HSE06 run on alpha-Al2O3 (R-3c), Na on Al's site, charge 0, spin 1, about C1 symmetry, nucleus: O with 4 Al at 1.87 to 2.04 Å, 2.17 Å from the atom with the most spin finished: principal ¹⁷O hyperfine value (smallest in size) = -1.97 MHz, principal ¹⁷O hyperfine value (middle in size) = -2.10 MHz, principal ¹⁷O hyperfine value (largest in size) = -78.0 MHz, core-polarization part of the isotropic ¹⁷O hyperfine coupling = 21.1 MHz
HSE06 run on ordered Hf0.5Zr0.5O2 (Pc, monoclinic), pair made of a Ga dopant on a Hf site and a La dopant on a Zr site, polar orthorhombic phase, Hf and Zr in alternate (001) planes, charge -1, spin 1/2, about C1 symmetry, nucleus: O with 2 Zr at 2.04 to 2.17 Å and 1 Hf at 2.13 Å, 2.58 Å from the atom with the most spin (remark: this charge is never the stable one) finished: principal ¹⁷O hyperfine value (smallest in size) = -0.74 MHz, principal ¹⁷O hyperfine value (middle in size) = -0.92 MHz, principal ¹⁷O hyperfine value (largest in size) = -21.1 MHz, core-polarization part of the isotropic ¹⁷O hyperfine coupling = 5.61 MHz
HSE06 run on A-type lanthanum sesquioxide, pair made of a Hf dopant on a La site and the O self-interstitial, charge +2, spin 1/2, about C1 symmetry, nucleus: O with 1 O at 2.43 Å and 5 La at 2.65 to 2.77 Å, with the most spin finished: principal ¹⁷O hyperfine value (smallest in size) = 47.3 MHz, principal ¹⁷O hyperfine value (middle in size) = 48.3 MHz, principal ¹⁷O hyperfine value (largest in size) = -274 MHz, core-polarization part of the isotropic ¹⁷O hyperfine coupling = 93.9 MHz
HSE06 run on monoclinic zirconium(IV) oxide (P2_1/c, monoclinic), pair made of a Si dopant on a Zr site and a Si dopant on a Zr site, charge -1, spin 1/2, about C1 symmetry, nucleus: O with 4 Zr at 2.14 to 2.29 Å, 3.91 Å from the atom with the most spin (remark: this charge is never the stable one) finished: principal ¹⁷O hyperfine value (smallest in size) = 1.19 MHz, principal ¹⁷O hyperfine value (middle in size) = 1.69 MHz, principal ¹⁷O hyperfine value (largest in size) = -9.62 MHz, core-polarization part of the isotropic ¹⁷O hyperfine coupling = 2.26 MHz
HSE06 run on zircon-type hafnium(IV) silicate, pair made of a La dopant on a Hf site and a Ti dopant on a Hf site, charge +1, spin 1, about C1 symmetry, nucleus: O with 1 Si at 1.64 Å and 1 Hf at 2.07 Å, with the most spin finished: principal ¹⁷O hyperfine value (smallest in size) = 19.2 MHz, principal ¹⁷O hyperfine value (middle in size) = 19.8 MHz, principal ¹⁷O hyperfine value (largest in size) = -128 MHz, core-polarization part of the isotropic ¹⁷O hyperfine coupling = 41.6 MHz
HSE06 run on α-quartz silicon(IV) oxide, pair made of a Hf dopant on a Si site and a P dopant on a Si site, charge 0, spin 1/2, about C1 symmetry, nucleus: O with 1 Si at 1.62 Å and 1 P at 1.65 Å, 1.65 Å from the atom with the most spin (remark: this charge is never the stable one) finished: principal ¹⁷O hyperfine value (smallest in size) = -155 MHz, principal ¹⁷O hyperfine value (middle in size) = -156 MHz, principal ¹⁷O hyperfine value (largest in size) = -220 MHz, core-polarization part of the isotropic ¹⁷O hyperfine coupling = 14.7 MHz
HSE06 run on B1 magnesium monoxide, Fe dopant on a Mg site, charge +2, spin 2, about D4h symmetry, nucleus: O with 1 Fe at 2.09 Å and 5 Mg at 2.11 to 2.16 Å, 2.09 Å from the atom with the most spin, mean of 2 alike finished: principal ¹⁷O hyperfine value (smallest in size) = -9.50 MHz, principal ¹⁷O hyperfine value (middle in size) = -9.50 MHz, principal ¹⁷O hyperfine value (largest in size) = -23.3 MHz, core-polarization part of the isotropic ¹⁷O hyperfine coupling = 4.82 MHz
HSE06 run on baddeleyite-type hafnium(IV) oxide, pair made of an In dopant on a Hf site and an In dopant on a Hf site, charge -1, spin 1/2, about C1 symmetry, nucleus: O with 3 Hf at 2.04 to 2.15 Å, 2.74 Å from the atom with the most spin (remark: this charge is never the stable one) finished: principal ¹⁷O hyperfine value (smallest in size) = -0.74 MHz, principal ¹⁷O hyperfine value (middle in size) = -1.11 MHz, principal ¹⁷O hyperfine value (largest in size) = -27.5 MHz, core-polarization part of the isotropic ¹⁷O hyperfine coupling = 7.39 MHz